{"formula": "NiAs-type ScTe", "case": "+2% uniaxial strain along [1-100], other dimensions held", "xc": "hybrid DFT (HSE06)", "remark": "doubtful", "average v_F [10⁵ m/s]": 4.561}
{"formula": "AuSn", "sg": "P-6m2", "case": "on the lattice of AuAl", "xc": "WC", "remark": "doubtful", "average v_F [10⁵ m/s]": 10.42}
{"formula": "cubic MgScIrPt", "sg": "F-43m", "xc": "WC", "average v_F [10⁵ m/s]": 4.512}
{"formula": "orthorhombic LiAgCu", "sg": "Imm2", "xc": "SOGGA", "remark": "doubtful", "average v_F [10⁵ m/s]": 9.164}
{"formula": "orthorhombic CuSi", "sg": "Immm", "case": "at 7.5 GPa", "xc": "hybrid DFT (HSE06)", "remark": "doubtful", "average v_F [10⁵ m/s]": 9.989}
{"formula": "tetragonal MgLa₂Y", "sg": "I-4m2", "xc": "r2SCAN+SOC", "average v_F [10⁵ m/s]": 2.509}
{"formula": "tetragonal Ir₃Li", "sg": "P4/mmm", "xc": "vdW-DF-cx", "average v_F [10⁵ m/s]": 4.684}
{"formula": "monoclinic VZn", "sg": "P2₁/m", "case": "on the lattice of VCu", "xc": "optPBE-vdW", "remark": "doubtful", "average v_F [10⁵ m/s]": 2.673}